wurtzite GaN (P63mc), ε_biax = +2% in the (0001) plane by GW (G₀W₀@PBE) → theoretical Eg^dir 2.796 eV; vs experimental value: unstrained GaN (P63mc): band gap 3.42 eV (direct)
Rb5PH2 (P4/mmm) by r²SCAN+D3(BJ) → theoretical electronic band gap 0.52 eV
Fe2PtPd (P4/mmm), ε_biax = -1% in the (100) plane by optB86b-vdW → volume 13.4 Å3/atom
Li2PbO2 (C2/c) by r2SCAN meta-GGA → volume 14.3 Å3/atom